LaHf2Cd3In6 [C2/m] (on the lattice of LaHf2Zn3In6) was studied in hybrid DFT (HSE06), where its calculated band gap Eg equals 0.00 eV.
Mo6RhAl [Pm-3] was studied in DFT (PBEsol), where its electron-phonon coupling parameter equals 0.833 and its electron mean free path (EMFP) at room temperature equals 1.883 nm.
CsCd2GaSe4 [I-42m] was studied in DFT (r2SCAN) (remark: doubtful), where its total (electronic + ionic) dielectric constant equals 12.0.
Mo2C (molybdenum carbide) [P-3m1] (cell parameters taken from Ta2C) was studied in SG4, where its ρλ figure of merit for basal-plane transport equals 9.016 10⁻¹⁶ Ω m² and its ρλ along the c-axis equals 6.406 10⁻¹⁶ Ω m².
Ta3Co5 [Cmmm] was studied in SevenNet-0 (machine-learned potential) (remark: doubtful: it relaxed to a cell whose proportions differ from the given one's by over 8%), where its Voigt–Reuss–Hill shear modulus equals 42.11 GPa, its Young's modulus (Voigt–Reuss–Hill average) equals 118.2 GPa, its largest normal-mode wavenumber at the simulation cell's Brillouin-zone center equals 183.8 1/cm, its νH equals 0.404, its longitudinal wave velocity of the polycrystalline aggregate equals 4.441 km s⁻¹ and its transverse acoustic velocity vT in polycrystalline form equals 1.783 km s⁻¹.
Within hybrid DFT (HSE06), Zr2Cr3Ir intermetallic [R-3m] is found to have a lowest optical-branch frequency at the BZ center (negative for an imaginary mode) of 128.9 1/cm.
Within WC, SnGe4SSe4 [R3m] is found to have a calculated band gap Eg of 0.26 eV.
Within SCAN+rVV10, TaTiHf2Nb2Si4 [P2/m] is found to have an average DOS within approximately ±0.4 eV of the Fermi level of 0.368 states/eV per atom and an energy of mixing ΔE_mix (reference states: TaTiNb4Si4 and TaTiHf4Si4, both in space group P4/m) of -7.230 meV per atom.
ScPdCu4 intermetallic [F-43m] was studied in SCAN+rVV10, where its average DOS within approximately ±0.4 eV of the Fermi level equals 0.517 states/eV per atom.
Within DFT (LDA), ordered SrS0.8Se0.2 [C2/m] (remark: doubtful: it includes the strain energy of another functional's geometry) is found to have a ΔHf of -2.27 eV atom⁻¹.
Within r²SCAN+D3(BJ)-ATM, Lu2Hf2O7 pyrochlore is found to have a ΔHf of -3.80 eV atom⁻¹.
La2PtSe (lanthanum platinum selenide) [R-3m] was studied in hybrid DFT (HSE06), where its average DOS within approximately ±0.2 eV of the Fermi level equals 0.440 states/eV per atom.
TiTe3 [Cmcm] was studied in r²SCAN+D3(BJ) (remark: without LO-TO splitting), where its maximum zone-center phonon frequency (no LO-TO splitting) equals 259 1/cm.
Within MACE-MPA-0 (machine-learned potential), Mg3InGaO6 (magnesium indium gallium oxide) [R3m] is found to have a Voigt–Reuss–Hill shear modulus of 50.46 GPa, a Young's modulus (Voigt–Reuss–Hill average) of 134.0 GPa, an elastic constant C11 of 195.8 GPa, an elastic constant C12 of 105.4 GPa, an elastic constant C13 of 88.12 GPa and an elastic constant C33 of 212.7 GPa.
AgSnP (silver tin phosphide) [R3m] was studied in hybrid DFT (HSE06), where its calculated Eg (direct) equals 2.135 eV.
Within hybrid DFT (HSE06), YCu4Zn2 intermetallic [I4/mmm] (biaxially strained by +2.25% in the (001) plane) is found to have a volume of 15.5 Å^3/atom.
Within WC, RbCrTeS [Cm] (remark: doubtful) is found to have a harmonic mean of the directional hole effective masses of 5.601 mₑ.
In experiments on unstrained ZnS (phase not stated), the band gap is 3.8 eV (direct). Within HSEsol, ZnS (zinc sulfide) [P3m1] (biaxially strained by +2% in the (11-20) plane, cell otherwise fixed) is found to have a calculated band gap Eg of 3.01 eV.
Within evGW@r²SCAN, GaAl2Sb3 (gallium aluminum antimonide) [I-4m2] (external pressure of 1 GPa) (remark: doubtful: the pseudopotential, basis or grid may have caused an error) is found to have a calculated Eg (direct) of 1.563 eV.
CuIn4 [Pm-3m] was studied in PET-OMat-S (machine-learned potential), where its Voigt–Reuss–Hill shear modulus equals 6.39 GPa, its Young's modulus (Voigt–Reuss–Hill average) equals 18.11 GPa, its elastic constant C11 equals 60.95 GPa, its elastic constant C12 equals 23.86 GPa, its elastic constant C44 equals 2.52 GPa and its νH equals 0.417.
Cd2SnS2Te [P3m1] was studied in DFT (PBEsol), where its ΔHf equals -0.41 eV atom⁻¹.
MgHfIrGa intermetallic [F-43m] was studied in TM, where its calculated band gap Eg equals 1.11 eV.
Within DFT (PBEsol), Ta4Rh3Au intermetallic [I4/mmm] is found to have a longitudinal wave velocity of the polycrystalline aggregate of 4.828 km s⁻¹, a transverse acoustic velocity vT in polycrystalline form of 2.426 km s⁻¹ and a Debye temperature from elastic constants of 323.6 K.
Within PET-OMAD-S (machine-learned potential), InGaPAs [Pmm2] is found to have a Voigt–Reuss–Hill shear modulus of 32.09 GPa, a Young's modulus (Voigt–Reuss–Hill average) of 82.51 GPa, a νH of 0.285, a Vickers hardness (empirical model) of 4.846 GPa, a longitudinal wave velocity of the polycrystalline aggregate of 4.613 km s⁻¹ and a transverse acoustic velocity vT in polycrystalline form of 2.527 km s⁻¹.